First-principles data

gallium selenide, sheet, 180°-twisted bilayer, Se-on-Ga stacking
functional: r2SCAN+D3(BJ)
electron affinity χ: 3.64 eV

SnSSe, sheet, bilayer, one layer rotated by 180°, Se directly above Se
functional: HSEsol
remark: doubtful
electron affinity χ: 5.47 eV

SrPbPI, sheet
functional: HSE06
remark: doubtful
electron affinity χ: 4.84 eV

ScBiSe2Te, sheet, 180°-twisted bilayer, Te-on-Sc stacking
functional: LDA
remark: doubtful
electron affinity χ: 6.24 eV

ZrSSe, sheet, parallel-stacked bilayer, Se on top of Zr
functional: PBE
remark: doubtful
electron affinity χ: 5.34 eV

indium monoselenide, sheet, 180°-twisted bilayer, Se-on-In stacking
functional: PBEsol+D3(BJ)
electron affinity χ: 4.49 eV

GeSb2Se4, sheet
functional: LDA
remark: doubtful
electron affinity χ: 5.83 eV

tungsten disulfide, sheet, 180°-twisted bilayer, S-on-W stacking
functional: PBE+D3(BJ)
electron affinity χ: 3.92 eV

InGaTe2, sheet, two monolayers stacked with a 180° twist, tellurium over hollow sites
functional: HSE06@PBE
remark: doubtful
electron affinity χ: 3.77 eV

gallium telluride, sheet, 180°-twisted bilayer, Te-on-Ga stacking
functional: HSE06@PBE
electron affinity χ: 3.84 eV

Bi2Se2Te, sheet, two layers, parallel, Se over Te
functional: LAK
electron affinity χ: 4.50 eV

WSSe, sheet, two monolayers stacked with a 180° twist, sulfur over hollow sites
functional: HSE06
remark: doubtful
electron affinity χ: 3.13 eV

PtO2, sheet
functional: rSCAN
electron affinity χ: 5.46 eV

Cd2PCl, sheet
functional: HSE06
remark: doubtful
electron affinity χ: 4.16 eV

SnS2, sheet
functional: r2SCAN+D3(BJ)
electron affinity χ: 5.17 eV

WSTe, sheet, two monolayers stacked with a 180° twist, sulfur over hollow sites
functional: r2SCAN+D3(BJ)
remark: doubtful
electron affinity χ: 3.08 eV

InS, sheet, two layers, parallel, S over S
functional: PBE+D3(BJ)
electron affinity χ: 4.66 eV

WSe2, sheet, two layers, parallel, Se over Se
functional: rev-vdW-DF2
electron affinity χ: 3.86 eV

indium monotelluride, sheet, parallel-stacked bilayer, Te on top of In
functional: PBE+D3
electron affinity χ: 4.02 eV

WSeTe, sheet
functional: RPBE
remark: doubtful
electron affinity χ: 2.97 eV

MgCl2, sheet, two layers, parallel, Cl over a deeper Cl
functional: HSEsol
electron affinity χ: 2.01 eV

Ga2TeSe, sheet, parallel-stacked bilayer, Te on top of Se
functional: HSE06
remark: doubtful
electron affinity χ: 4.22 eV

bismuth telluride, sheet
functional: HSEsol
electron affinity χ: 4.34 eV

MoSeTe, sheet, 180°-twisted bilayer, Te-on-Se stacking
functional: PBE+D3(BJ)
remark: doubtful
electron affinity χ: 4.70 eV